Simulation summary

crystal  space group  functional  total energy with respect to the R3m structure [meV atom⁻¹]
SiC  P-6m2  PET-OMat-S (machine-learned potential)  1316